{"formula": "hydroxylated α-cristobalite SiO2(101) (single silanols, 4.9 OH/nm²)", "case": "band of the O-H stretch of hydrogen-bonded OH bonded to Si (2 modes per cell) at the reacting site before the step Hf-O-H* + SiCl4 → Hf-O-SiCl3* + HCl (earlier: HfCl4 binds at O-H and loses Cl as HCl, then H2O replaces the grafted group's Cl with OH, releasing HCl (three times)), 1.6 nm² surface cell", "xc": "r2SCAN+rVV10", "remark": "such values missed their lab check in r2SCAN+rVV10", "intensity-weighted average harmonic wavenumber [1/cm]": 3338, "harmonic wavenumber after deuteration (H → D) [1/cm]": 2438}
{"formula": "o-hafnium oxide", "sg": "#29", "case": "F dopant on an O site, charge 0, spin 1/2, on the O site with 3 Hf at a mean 2.10 Å, about C1 symmetry, nucleus: Hf with 7 O at 2.06 to 2.22 Å, 3.38 Å from the atom with the most spin", "xc": "DD-PBE0 on HSE06 geometries", "remark": "hardly checked against measurements for such a metal; this charge is never the stable one; the electron may be partly the host's own; the orbital term is left out, and may be large; the isotropic part lacks core polarization", "¹⁷⁷Hf Fermi contact hyperfine interaction [MHz]": 30.9, "dipolar ¹⁷⁷Hf hyperfine coupling constant T (A∥ = a_iso + 2T) [MHz]": -0.99}
{"formula": "O-deficient, N-doped monoclinic HfO2 (P21/c), 3.12% of anion sites holding N and 1.56% of O sites empty for charge neutrality", "case": "Hf32O61N2 supercell, zero stress", "xc": "GGA-PBEsol", "average low-frequency dielectric constant at constant strain": 18.2, "smallest eigenvalue of the static εr tensor at zero strain change": 15.4, "intermediate principal clamped static permittivity ε^S": 19.0, "largest principal low-frequency dielectric constant, clamped (fixed strain)": 20.3}
{"formula": "Si (silicon)", "case": "substitutional Sn impurity next to a vacancy, overall spin moment 1 μB when the defect charge is -1, 0 μB when it is -2", "xc": "r²SCAN", "remark": "it has rearranged away from the named sites; one charge would lose its carrier to a band; this method missed its lab check", "trap level Et − Ev (1−/2−) [eV]": 0.77, "trap depth Ec − Et (1−/2−) [eV]": 0.00}
{"formula": "gas-phase dissociative ionization e⁻ + Te(tBu)F → TeF⁺ + tBu + 2 e⁻", "xc": "r2SCAN-D4//ωB97X-D3(BJ)", "remark": "not checked against measurements", "thermodynamic energy threshold E_thr at 0 K [eV]": 10.99}
{"formula": "reaction Al(acac)(CH3)* → Al(acac)* + CH3* on Mo(110)", "case": "acac: acetylacetonate", "xc": "RPBE//rev-vdW-DF2", "remark": "this method puts whole depositions too far uphill", "energy of reaction with all species adsorbed separately [eV]": 0.42}
{"formula": "aqueous cleavage of the Si-O bond of Si(OPO(OH)2)(OSiH3)2-OSiH3 (a cluster model of SiO2) by F⁻", "case": "3 additional explicit water molecules, 1 M etchant, associative mechanism", "xc": "B3LYP-D4/C-PCM", "remark": "this method missed its lab check", "Gibbs free energy rise ΔG (25 °C, between the two barrier-defining points of ωB97M-V) [kJ mol⁻¹]": 19.2}
{"formula": "oxygen vacancy in amorphous indium–gallium–zinc oxide (In:Ga:Zn atomic ratio 1:4:1)", "case": "mean of O bonded to 2 Ga and 2 Zn", "xc": "r²SCAN", "remark": "a learned potential made the glass; not checked against measurements", "energy offset from the mean O site, q = +2 [eV]": -0.14}
{"formula": "gas-phase reaction Al(N(CH3)2)2(acac) → Al(CH3C(O)CHC(CH2)O)(N(CH3)2) + HN(CH3)2", "case": "acac: acetylacetonate", "xc": "ωB97M-V//PBE0-D3(BJ)", "remark": "this method missed its lab check on main-group barriers; the saddle lies below the separated products", "activation enthalpy at 298 K (one step) [kJ mol⁻¹]": 126.2}
{"formula": "gas-phase formation of BCl2I and SiH2ClI from BCl3 and SiH2I2 via ligand exchange", "xc": "transition-state theory with Eckart tunneling on PW6B95-D3(BJ)//ωB97X-D3(BJ)", "remark": "not checked against measurements", "log10 k at 100 °C (high-pressure limit, k in cm³ molecule⁻¹ s⁻¹)": -31.5, "log10 k at 200 °C (high-pressure limit, k in cm³ molecule⁻¹ s⁻¹)": -27.9, "log10 k at 300 °C (high-pressure limit, k in cm³ molecule⁻¹ s⁻¹)": -25.6, "log10 k at 400 °C (high-pressure limit, k in cm³ molecule⁻¹ s⁻¹)": -23.9}
{"formula": "polar orthorhombic ZrO2 with Ce substituting for 12.5% of the cations", "case": "(111)-oriented film, ε = 0% (biaxial), one Zr28Ce4O64 special quasirandom structure, monodomain, x1 along the long cell axis, x3 along P referenced to fluorite", "xc": "r²SCAN", "remark": "not checked against measurements", "piezoelectric stress coefficient e33 [C/m²]": -1.51, "piezoelectric stress coefficient e31 [C/m²]": -1.76, "piezoelectric stress coefficient e32 [C/m²]": -1.74, "piezoelectric stress coefficient e15 [C/m²]": -0.22, "piezoelectric stress coefficient e24 [C/m²]": 0.73}
{"formula": "amorphous In-Ga-Zn-O (In:Ga:Zn = 10:1:1)", "case": "O atom (bonded to 4 In; 2.39 Å from the defect) at an O vacancy (charge +2; the missing O was bonded to 4 In; nearest metals In at 2.1 Å, In at 2.4 Å, In at 2.6 Å, In at 2.6 Å and Zn at 3.4 Å)", "xc": "r²SCAN", "remark": "such values missed their lab check; a learned potential made the glass", "NQCC C_Q for ¹⁷O [MHz]": 2.27, "asymmetry parameter of the nuclear quadrupole interaction": 0.88}
{"formula": "gaseous GeH2(SMe2)⁻", "case": "doublet, in loosely held pieces, anion of: (dimethyl sulfide)dihydridogermanium", "xc": "ωB97X-D3(BJ)", "d_min(Ge–H) [Å]": 1.616, "distance between the germanium and sulfur atoms [Å]": 5.061}
{"formula": "electron-impact cracking of LaI2(OH) gas to LaI(OH)⁺ + I + 2e⁻", "xc": "ωB97M-V//ωB97X-D3(BJ)", "remark": "not checked against measurements", "thermodynamic energy threshold E_thr at 0 K [eV]": 9.35}
{"formula": "amorphous In-Ga-Zn-O (In:Ga:Zn = 1:1:2)", "case": "Zn atom (bonded to 4 O; 2.59 Å from the defect) (the higher in coupling of 2 such) at interstitial H (charge -1; as a hydroxyl; nearest metals Zn at 2.6 Å, Zn at 2.6 Å, Ga at 2.6 Å, Ga at 2.6 Å and In at 2.9 Å)", "xc": "HSE06 on r2SCAN geometries", "remark": "such values missed their lab check; a learned potential made the glass; metals trap two of the electrons, and in HSE06 such forms are almost never as stable as charge +1; includes a lasting rearrangement of the glass", "⁶⁷Zn NQCC (C_Q) [MHz]": 22.2}
{"formula": "aqueous cleavage of the Si-N bond of Si(OH)2-NH in the ring Si(OH)2NH(SiH2NH)2 (a cluster model of silicon nitride) by water", "case": "direct mechanism in pure water, no adduct, 3 extra explicit H2O", "xc": "ωB97M-V/SMD//B3LYP-D4", "remark": "this method missed its lab check; the change with temperature is unreliable; ωB97M-V's Si-N barriers are far below those from measured etch rates", "effective activation Gibbs energy at 80 °C (maximum rise above the lowest preceding minimum, reactants included) [kJ mol⁻¹]": 102.9, "per-bond log10 TST rate (rate in s⁻¹) in water alone at T = 80 °C": -2.3, "effective activation Gibbs energy at 160 °C (maximum rise above the lowest preceding minimum, reactants included) [kJ mol⁻¹]": 116.6, "per-bond log10 TST rate (rate in s⁻¹) in water alone at T = 160 °C": -1.1}
{"formula": "HCO adsorbed on the (100) face of CoSi terminated by both cobalt and silicon and already bearing 13.7 silicon adatoms per square nanometer", "case": "supercell area of 1.17 nm²", "xc": "r2SCAN+rVV10//rev-vdW-DF2", "remark": "the same calculation in rev-vdW-DF2 missed its lab check on clean surfaces; the surface itself rearranges; the slab's lower magnetic state isn't used", "E_f [CH4(g)/H2O(g)/H2(g) reference] [eV]": 0.79}
{"formula": "bare tungsten(110)", "case": "full inhibitor layer of pentanenitrile (bound by BuCN → C5H8N* + ½ H2), 1.48 nm² slab cell, inhibitor loading 2.7 molecules/nm²", "xc": "optB88-vdW//r2SCAN+rVV10", "remark": "r2SCAN+rVV10 missed its lab check on layers' densities and losses", "mean ΔE_rxn per molecule [eV]": -2.79, "energy change on re-adsorption of the most loosely bound inhibitor molecule [eV]": -2.46}
{"formula": "amorphous InGaZnO4 of low density (5.24 g/cm³)", "case": "In atom (bonded to 5 O at 2.06 to 2.23 Å), defect-free, quenched sample 1", "xc": "r²SCAN", "remark": "such values missed their lab check, which had only other elements; a learned potential made the glass", "quadrupole coupling constant C_Q of ¹¹⁵In [MHz]": 200, "asymmetry parameter of the nuclear quadrupole interaction": 0.46}
{"formula": "gaseous Sn(CH2Ph)Cl3⁺", "case": "doublet, cation of: (benzyl)trichlorotin", "xc": "ωB97X-D3(BJ)", "Sn partial atomic charge (Hirshfeld) [e]": 0.60, "Hirshfeld charge on the benzyl ligand [e]": 0.71, "minimum Hirshfeld charge on a single Cl atom [e]": -0.11, "Hirshfeld charge of the most positive chlorine atom [e]": -0.09, "Hirshfeld spin population on the Sn atom": 0.08, "Hirshfeld spin population on the benzyl ligand": 0.86}
{"formula": "the gas-phase dissociative ionization e⁻ + Zn(MeCp) → Zn⁺ + MeCp + 2 e⁻", "xc": "r2SCAN-D4//ωB97X-D3(BJ)", "remark": "not checked against measurements", "thermodynamic energy threshold E_thr at 0 K [eV]": 10.07}
{"formula": "surface reaction CH3OH_ads → CH2OH_ads + H_ads on single-crystal Ni(111)", "xc": "RPBE//rev-vdW-DF2", "activation energy from the adsorbed reactant [eV]": 0.93, "transition-state level on the energy profile, with the gas-phase reactant as zero [eV]": 0.93}
{"formula": "single Hf atom on freestanding pristine monolayer GaSe", "xc": "RPBE on r2SCAN+rVV10 geometries", "remark": "not checked against measurements; the highest hop lies on one face, not in the crossing; assumes that the spin changes freely; a lower state that displaces an atom of the sheet isn't counted", "energy barrier for passing through the monolayer from its lowest-energy site [eV]": 2.88}
{"formula": "reaction NbCp(CO)4* → NbCp(CO)3* + CO* on Si-terminated NbSi2(10-12)", "xc": "harmonic transition-state theory on rev-vdW-DF2", "remark": "this method missed its lab check on barriers", "log10 kf(200 °C) in s⁻¹": 9.6, "log10 kf(300 °C) in s⁻¹": 10.2, "log10 kf(400 °C) in s⁻¹": 10.7, "log10 of the probability of reaction per surface impingement from the gas at 300 °C": 0.0}